According to HSEsol, Se incorporated on the Br sublattice (SeBr) (next to 1 Ca and 2 Pb) in a sheet of Ca2PbBr6 (1 in 18) has a computed maximum bandgap in the neighbourhood of the Fermi energy of 3.013 eV, a total spin moment per cell of 1 Bohr magnetons and a largest single-site spin moment (m_max) of 0.555 Bohr magnetons.
At the PBEsol+DMFT level, Ta incorporated on the Zr sublattice (TaZr) in Zr2TiAl (Fm-3m, no. 225) (1 in 16) shows a maximum dynamically screened moment of a d shell in the paramagnetic state of 1.222 Bohr magnetons and a largest instantaneous d-shell magnetic moment of 1.935 Bohr magnetons.
According to DFT (PBEsol), SbPS4(110) surface (C2221, no. 20) (10.9 Å film) (remark: doubtful: the cells may differ in a second way, such as a distortion that only some of them made, so their differences needn't come from the stated change) has an IP of 6.07 eV.
According to DFT (r2SCAN), Hf2Zr5C3N4 (Cm, no. 8) has an a-axis lattice constant of 5.664 Å, a b-axis lattice constant of 3.270 Å and a unit-cell parameter c of 18.79 Å.
According to DFT (r2SCAN), Ta incorporated on the Bi sublattice (TaBi) in La2BiO2 (I4/mmm, no. 139) (1 in 5) has a substitution energy of 5.37 eV.
At the r²SCANh level, TaNb4V2N7 (P-6m2, no. 187) (remark: doubtful) shows a computed maximum bandgap in the neighbourhood of the Fermi energy of 0.304 eV and a computed E_LUMO − E_HOMO of 0.304 eV.
According to DFT (r2SCAN), the (110) surface of Zr2Sn (I4/mmm) (13.1 Å film) has a density of electronic states g(E) within roughly 0.2 eV on either side of the Fermi level of 1.137 states/eV per atom.
According to DFT (PBEsol), Zr incorporated on the Sc sublattice (ZrSc) in ScPt2Si2 (P4/nmm, no. 129) (1 in 8) has a substitution energy of 0.13 eV.
At the mTASK level, V substituting for Ta (site 2 of 2) in Ta4GaGeC2 (P-6m2) (1 in 16) shows a density of electronic states g(E) within roughly 0.4 eV on either side of the Fermi level of 0.356 states/eV per atom.
At the DFT (PBEsol) level, Cu substituting for Ga in LaRh2GaGe (I4mm) (1 in 5) shows a substitution energy of 1.40 eV.
At the hybrid DFT (HSE06) level, Pd2Te3(10-11) surface (R-3c, no. 167) (8.6 Å film) shows a density of electronic states g(E) within roughly 0.2 eV on either side of the Fermi level of 0.396 states/eV per atom.
According to mBEEF, Y2GeAs (Cmcm, no. 63) (remark: doubtful: it includes the strain energy of another functional's geometry) has an enthalpy of formation of -1.32 eV per atom.
According to hybrid DFT (HSE06), a (101) film of CdO (about 10 Å thick, with Zn for the outermost Cd) has a computed band gap of 2.15 eV.
According to DFT (r2SCAN), Hf8Zr3TiN4 (C2/m) has an enthalpy of formation of -1.02 eV per atom.
At the DFT (r2SCAN) level, MnFe2Co2 (C2/m, no. 12) shows a density of electronic states g(E) within roughly 0.4 eV on either side of the Fermi level of 0.723 states/eV per atom, a spin polarisation in the vicinity of the Fermi level of -54.10 % and a largest single-site spin moment (m_max) of 3.392 Bohr magnetons.
At the hybrid DFT (HSE06) level, RhGeTe(100) surface (Pbca, no. 61) (9.5 Å film) shows an IP of 5.14 eV.
At the hybrid DFT (HSE06) level, the (100) surface of Lu2TlF7 (Cmmm) (10.3 Å film) shows a computed lowest direct bandgap of 6.686 eV.
At the r²SCAN+D3(BJ) level, KYO2 (P63/mmc, no. 194) shows an atomic volume of 15.8 Å³/atom.
According to DFT (r2SCAN), Bi2S2Se(010) surface (Immm, no. 71) (8.3 Å film) has a surface energy γ of 0.29 J/m².
According to AM05, RhPt2Cu5 (I4/mmm, no. 139) has a density of electronic states g(E) within roughly 0.4 eV on either side of the Fermi level of 0.836 states/eV per atom.
At the GAM level, a neutral interstitial C atom (C_i) in CaPtSn (P31m, no. 157) (27-atom cell, from the pure elements) (remark: doubtful: it includes the strain energy of another functional's geometry) shows an energy of formation of 3.26 eV.
At the DFT (PBEsol) level, Pd8Cu (I4/mmm, no. 139) shows an atomic volume of 14.2 Å³/atom.
At the hybrid DFT (HSE06) level, Ta incorporated on the W sublattice (TaW) in CaWO4 (I41/amd, no. 141) (1 in 6) shows an a-axis lattice constant of 7.403 Å, a unit-cell parameter c of 6.712 Å, a mean dopant-site bond length (CN = 4) of 1.842 Å and a relative change in volume per atom of 0.877 %.
According to hybrid DFT (HSE06), the (11-20) surface of In2Ga2STe3 (R3m) (10.4 Å film) has a work function of 4.45 eV.